Simulation summary

Nb$_3$Si$_2$ (P4/mbm), silicon-site platinum, sublattice concentration 1/12 | GGA-PBEsol | substitutional energy: 0.25 eV
Al$_9$Mg$_5$ (R-3m), aluminum-site silicon (site 1 of 3), sublattice concentration 1/36 | GGA-PBEsol | substitutional energy: 0.15 eV
pyrite-type MgSe2 (Pa-3), Br substituting for Se, 1 in 16 | LDA (remark: doubtful: it includes the strain energy of another functional's geometry) | substitutional energy: -0.37 eV
ReSTe (I-4m2), rhenium-site platinum, sublattice concentration 1/8 | r²SCAN | substitutional energy: 1.07 eV
Ca$_3$Sr$_2$Ba (P4/mmm), strontium-site magnesium, sublattice concentration 1/8 | GGA-PBEsol | substitutional energy: 0.08 eV
Sc$_4$Sb$_3$Te (Cmmm), scandium-site yttrium (next to 5 Sb and 1 Te), sublattice concentration 1/16 | PET-OMat-S (machine-learned potential) | substitutional energy: -0.37 eV
AlB2-type TiB2 (P6/mmm), S substituting for B, 1 in 16 | r²SCAN | substitutional energy: 4.56 eV
PtK$_2$Te$_2$ (C2/m), tellurium-site antimony, sublattice concentration 1/14 | GGA-PBEsol | substitutional energy: 1.24 eV
Ga8PAs5Sb2 (Pmm2), Bi substituting for As (site 2 of 3), 1 in 10 | GGA-PBEsol | substitutional energy: 1.04 eV
chalcopyrite cadmium silicon phosphide, cadmium-site selenium, sublattice concentration 1/10 | r2SCAN+rVV10 | substitutional energy: 2.26 eV
CrB-type tantalum monoboride, tantalum-site zirconium, sublattice concentration 1/14 | GGA-PBEsol | substitutional energy: 0.23 eV
M'-type lutetium tantalate, lutetium-site sodium, sublattice concentration 1/4 | r²SCAN | substitutional energy: 9.78 eV
3R-niobium diselenide (R3m), selenium-site sulfur (site 1 of 2), sublattice concentration 1/32 | r2SCAN+D3(BJ) (remark: doubtful: the cells may differ in a second way, such as a distortion that only some of them made, so their differences needn't come from the stated change) | substitutional energy: -0.58 eV
GaMo$_2$C MAX phase (P6$_3$/mmc), molybdenum-site gold, sublattice concentration 1/16 | HSE06 | substitutional energy: 1.89 eV
GaCu$_8$Y$_3$ (Cm), copper-site zinc (site 2 of 4), sublattice concentration 1/24 | GGA-PBEsol | substitutional energy: -0.21 eV
selenium dioxide (Pmc2$_1$), selenium-site aluminum (site 2 of 2), sublattice concentration 1/8 | MS0 (remark: doubtful: it includes the strain energy of another functional's geometry) | substitutional energy: -4.17 eV
tetragonal yttrium dicarbide (I4/mmm), carbon-site chlorine, sublattice concentration 1/16 | MS-PBEl (remark: doubtful: it includes the strain energy of another functional's geometry) | substitutional energy: 1.51 eV
B2 cobalt aluminide, aluminum-site lead, sublattice concentration 1/16 | GGA-PBEsol | substitutional energy: 3.66 eV
VSrP$_2$O$_8$ (C2/m), oxygen-site selenium (site 2 of 3), sublattice concentration 1/24 | r²SCAN | substitutional energy: 3.71 eV
InLa$_3$O (R-3m), indium-site silicon, sublattice concentration 1/7 | PET-OMAD-S (machine-learned potential) | substitutional energy: 0.16 eV
Cr$_2$WTiN$_2$ (P4mm), nitrogen-site sulfur (next to 1 Cr, 1 Ti and 4 W), sublattice concentration 1/8 | r²SCAN | substitutional energy: 3.88 eV
Rh$_2$La$_3$ (R-3), lanthanum-site zirconium (4-fold site), sublattice concentration 1/18 | r²SCAN | substitutional energy: 0.57 eV
OsBaF$_6$ (R-3m), barium-site lead, sublattice concentration 1/4 | HSE06 (remark: doubtful: it includes the strain energy of another functional's geometry) | substitutional energy: 5.59 eV
La2Ni3IrSn4 (C222), Ga substituting for Sn (site 2 of 3), 1 in 12 | r²SCAN | substitutional energy: 0.02 eV
CaBaS$_2$ (P6$_3$/mmc), calcium-site sodium, sublattice concentration 1/8 | HSE06 (remark: doubtful: it includes the strain energy of another functional's geometry) | substitutional energy: 4.30 eV
Mo$_2$NbTa$_4$C$_7$ (Cm), molybdenum-site tungsten (site 1 of 2), sublattice concentration 1/6 | HSE06 | substitutional energy: 0.07 eV
Ni3Sn-type InTi$_3$, indium-site gold, sublattice concentration 1/6 | r²SCAN | substitutional energy: 0.14 eV
A15 Mo3Sn (Pm-3n), Au substituting for Mo, 1 in 24 | GGA-PBEsol | substitutional energy: 1.74 eV
PtCa$_2$Ge$_3$ (P6/mmm), germanium-site aluminum, sublattice concentration 1/12 | r²SCAN | substitutional energy: 0.30 eV
Pd2Ag5 (C2/m), Pb substituting for Ag (site 1 of 3), 1 in 20 | PET-OMat-S (machine-learned potential) | substitutional energy: 0.11 eV
AgPS (Pnma), sulfur-site bismuth, sublattice concentration 1/8 | BEEF-vdW (remark: doubtful: it includes the strain energy of another functional's geometry) | substitutional energy: 1.61 eV
CrInSr$_3$O$_6$ (R-3c), indium-site thallium, sublattice concentration 1/4 | GGA-PBEsol (remark: not the ground state) | substitutional energy: 2.15 eV